formula, system, method, remark, result
substitutional Re on the Ta site in amorphous Ru50Ta50, average over sites, DFT-r2SCAN, not checked against measurements; a learned potential made the glass; only 2 sites gave a value; sites were chosen for an easy hop of the host's atom, migration energy for exchange with a neighbouring Ta vacancy 1.66 eV
substitutional In on the Ta site in amorphous Ta50Si20N30, average over sites, PBEsol on r2SCAN geometries, not checked against measurements; a learned potential made the glass; some hops end in hardly any well; sites were chosen for an easy hop of the host's atom, migration energy for exchange with a neighbouring Ta vacancy 0.66 eV; activation energy of the vacancy hop relative to that of Ta itself (difference in barriers minus vacancy binding) -1.60 eV
substitutional Pd on the Ta site in amorphous Ta36Si14N50, average over sites, RPBE on r2SCAN geometries, not checked against measurements; a learned potential made the glass; the glass settled further at some sites; only 1 site gave a value; sites were chosen for an easy hop of the host's atom, migration energy for exchange with a neighbouring Ta vacancy 0.25 eV
Na on Ta's site in amorphous Ru37Ta37N26, mean over sites, DFT-r2SCAN, not checked against measurements; a learned potential made the glass; some hops end in hardly any well; only 2 sites gave a value; sites were chosen for an easy hop of the host's atom, migration energy for exchange with a neighbouring Ta vacancy 0.44 eV; activation energy of the vacancy hop relative to that of Ta itself (difference in barriers minus vacancy binding) -0.59 eV
substitutional Si on the Ta site in amorphous Ta50C25N25, average over sites, RPBE on r2SCAN geometries, not checked against measurements; a learned potential made the glass; some hops don't start from their lowest state; sites were chosen for an easy hop of the host's atom, migration energy for exchange with a neighbouring Ta vacancy 0.29 eV
Zn on Ta's site in amorphous TaN, mean over sites, RPBE on r2SCAN geometries, not checked against measurements; a learned potential made the glass; only 1 site gave a value; sites were chosen for an easy hop of the host's atom, migration energy for exchange with a neighbouring Ta vacancy 0.02 eV
substitutional Ir on the Ta site in amorphous Ta4N5, average over sites, PBEsol on r2SCAN geometries, not checked against measurements; a learned potential made the glass; sites were chosen for an easy hop of the host's atom, migration energy for exchange with a neighbouring Ta vacancy 1.05 eV
substitutional Ag on the Ta site in amorphous TaB2, average over sites, PBEsol on r2SCAN geometries, not checked against measurements; a learned potential made the glass; some hops end in hardly any well; sites were chosen for an easy hop of the host's atom, migration energy for exchange with a neighbouring Ta vacancy 0.40 eV
substitutional Ag on the Ta site in amorphous TaC, average over sites, RPBE on r2SCAN geometries, not checked against measurements; a learned potential made the glass; other atoms move most in some hops; some hops don't start from their lowest state; only 2 sites gave a value; sites were chosen for an easy hop of the host's atom, migration energy for exchange with a neighbouring Ta vacancy 0.38 eV
substitutional P on the Ta site in amorphous Ta36Si14N50, average over sites, PBEsol on r2SCAN geometries, not checked against measurements; a learned potential made the glass; only 1 site gave a value; sites were chosen for an easy hop of the host's atom, migration energy for exchange with a neighbouring Ta vacancy 1.41 eV
substitutional Ir on the Ta site in amorphous TaB2, average over sites, DFT-r2SCAN, not checked against measurements; a learned potential made the glass; sites were chosen for an easy hop of the host's atom, migration energy for exchange with a neighbouring Ta vacancy 0.83 eV
substitutional Ir on the Ta site in amorphous Ru37Ta37N26, average over sites, PBEsol on r2SCAN geometries, not checked against measurements; a learned potential made the glass; only 2 sites gave a value; sites were chosen for an easy hop of the host's atom, migration energy for exchange with a neighbouring Ta vacancy 0.65 eV
Mg on Ta's site in amorphous Ta50N32O18, mean over sites, DFT-r2SCAN, not checked against measurements; a learned potential made the glass; other atoms move most in some hops; sites were chosen for an easy hop of the host's atom, migration energy for exchange with a neighbouring Ta vacancy 0.41 eV; activation energy of the vacancy hop relative to that of Ta itself (difference in barriers minus vacancy binding) -1.34 eV
substitutional Na on the Ta site in amorphous Ta2N, average over sites, PBEsol on r2SCAN geometries, not checked against measurements; a learned potential made the glass; other atoms move most in some hops; some hops end in hardly any well; only 1 site gave a value; sites were chosen for an easy hop of the host's atom, migration energy for exchange with a neighbouring Ta vacancy 0.42 eV
substitutional B on the Ta site in amorphous TaN, average over sites, PBEsol on r2SCAN geometries, not checked against measurements; a learned potential made the glass; some hops don't start from their lowest state; sites were chosen for an easy hop of the host's atom, migration energy for exchange with a neighbouring Ta vacancy 1.71 eV